compound	system	theory	shortest interfacial O-Mo bond, adsorbate O to substrate Mo [angstrom]
acetic acid adsorbed on Mo(110), with half a layer of O in threefold hollows (2×1)	molecularly adsorbed at 0.89 per nm²	rev-vdW-DF2	2.18